## CsRb2TlCl6 [R-3]
r²SCAN+rVV10 results
electric field gradient V_zz at Cs: 6.23 ×10²¹ V/m²
η_Q(Cs): 0.00
absolute value of eQV_zz/h at the cesium nucleus: 0.517 MHz
highest ν_NQR(Cs): 0.111 MHz
electric field gradient V_zz at Rb: 2.39 ×10²¹ V/m²
η_Q(Rb): 0.00

## triclinic Cu7Zn4Ge [P-1]
r2SCAN meta-GGA results
electric field gradient V_zz at Ge: 1.65 ×10²¹ V/m²
η_Q(Ge): 0.34
absolute value of eQV_zz/h at the germanium nucleus: 7.81 MHz
highest ν_NQR(Ge): 1.29 MHz

## rhombohedral Li4Pd3Si [R32]
r2SCAN meta-GGA results
electric field gradient V_zz at Si: 1.70 ×10²¹ V/m²
η_Q(Si): 0.00

## monoclinic Cu2ZrSe3 [C2/m]
r2SCAN meta-GGA results
electric field gradient V_zz at Zr: -4.92 ×10²¹ V/m²
η_Q(Zr): 0.35
absolute value of eQV_zz/h at the zirconium nucleus: 20.9 MHz
highest ν_NQR(Zr): 6.13 MHz

## rhombohedral Sc4Ru2GaSn [R-3m]
r2SCAN meta-GGA results
electric field gradient V_zz at Ru: -0.28 ×10²¹ V/m²
η_Q(Ru): 0.00
absolute value of eQV_zz/h at the ruthenium nucleus: 3.17 MHz
highest ν_NQR(Ru): 0.951 MHz
electric field gradient V_zz at Ga: -0.12 ×10²¹ V/m²
η_Q(Ga): 0.00

## cubic Sr3Ni4Sb4 [I-43m]
r2SCAN meta-GGA results
electric field gradient V_zz at Sr: -10.5 ×10²¹ V/m²
η_Q(Sr): 0.00
absolute value of eQV_zz/h at the strontium nucleus: 77.8 MHz
highest ν_NQR(Sr): 13.0 MHz
electric field gradient V_zz at Ni: 3.43 ×10²¹ V/m²
η_Q(Ni): 0.00

## benitoite-type KCdP3O9
r2SCAN meta-GGA results
electric field gradient V_zz at K: 2.03 ×10²¹ V/m²
η_Q(K): 0.00
absolute value of eQV_zz/h at the potassium nucleus: 2.96 MHz
highest ν_NQR(K): 1.48 MHz
electric field gradient V_zz at Cd: -0.37 ×10²¹ V/m²
η_Q(Cd): 0.00

## Sr2ZnAl2 [C2/m]
r2SCAN meta-GGA results
electric field gradient V_zz at Zn: 2.03 ×10²¹ V/m²
η_Q(Zn): 0.54
absolute value of eQV_zz/h at the zinc nucleus: 5.98 MHz
highest ν_NQR(Zn): 1.71 MHz

## monoclinic TaNb3N [P2/m]
r2SCAN meta-GGA results
electric field gradient V_zz at Ta: 13.6 ×10²¹ V/m²
η_Q(Ta): 0.53
absolute value of eQV_zz/h at the tantalum nucleus: 1040 MHz
highest ν_NQR(Ta): 216 MHz
electric field gradient V_zz at N: -1.65 ×10²¹ V/m²
η_Q(N): 0.67

## orthorhombic FrMgInF6 [Imma]
r2SCAN meta-GGA results
electric field gradient V_zz at Fr: -3.10 ×10²¹ V/m²
η_Q(Fr): 0.60
electric field gradient V_zz at Mg: -1.48 ×10²¹ V/m²
η_Q(Mg): 0.01
absolute value of eQV_zz/h at the magnesium nucleus: 7.14 MHz
highest ν_NQR(Mg): 2.14 MHz

## NaCuSnCl6 [P-31c]
r²SCAN+rVV10 results
electric field gradient V_zz at Na: -0.122 ×10²¹ V/m²
η_Q(Na): 0.00
absolute value of eQV_zz/h at the sodium nucleus: 0.306 MHz
highest ν_NQR(Na): 0.153 MHz
electric field gradient V_zz at Cu: 0.58 ×10²¹ V/m²
η_Q(Cu): 0.00

## tetragonal Sc3NbRu4 [I4/mmm]
r2SCAN meta-GGA results
electric field gradient V_zz at Nb: -0.60 ×10²¹ V/m²
η_Q(Nb): 0.00
absolute value of eQV_zz/h at the niobium nucleus: 4.62 MHz
highest ν_NQR(Nb): 0.770 MHz

## cubic HfZr3CN3 [Pm-3m]
r2SCAN meta-GGA results
electric field gradient V_zz at Hf: 0.00 ×10²¹ V/m²
electric field gradient V_zz at Zr: -8.67 ×10²¹ V/m²
η_Q(Zr): 0.00
absolute value of eQV_zz/h at the zirconium nucleus: 36.9 MHz
highest ν_NQR(Zr): 11.1 MHz
electric field gradient V_zz at C: 0.00 ×10²¹ V/m²

## monoclinic Hf3CoTe [P2_1/m]
r2SCAN meta-GGA results
electric field gradient V_zz at Co: 2.82 ×10²¹ V/m²
η_Q(Co): 0.17
absolute value of eQV_zz/h at the cobalt nucleus: 28.6 MHz
highest ν_NQR(Co): 6.12 MHz
electric field gradient V_zz at Te: 11.0 ×10²¹ V/m²
η_Q(Te): 0.42

## tetragonal ordered RbYbSb0.5As0.5 [P4mm]
r²SCAN+rVV10 results
electric field gradient V_zz at Sb: 6.95 ×10²¹ V/m²
η_Q(Sb): 0.00
absolute value of eQV_zz/h at the antimony nucleus: 91.2 MHz
highest ν_NQR(Sb): 27.4 MHz
electric field gradient V_zz at As: 3.11 ×10²¹ V/m²
η_Q(As): 0.00

## Ba2NH [R-3m]
r2SCAN meta-GGA results
electric field gradient V_zz at Ba: 2.14 ×10²¹ V/m²
η_Q(Ba): 0.00
absolute value of eQV_zz/h at the barium nucleus: 12.2 MHz
highest ν_NQR(Ba): 6.09 MHz
electric field gradient V_zz at N: 0.43 ×10²¹ V/m²
η_Q(N): 0.00